tetragonal Mo₅VTi₂ [I4/mmm], Mo_V (q = 0) defect, 32-atom cell, from the pure elements by PET-OMat-S (machine-learned potential) -> energy of formation -0.2 eV
cubic Zn₃Pt [Pm-3m], V_Pt (q = 0) defect, 32-atom cell, Zn-rich by rev-vdW-DF2 (remark: doubtful: it includes the strain energy of another functional's geometry) -> energy of formation 0.1 eV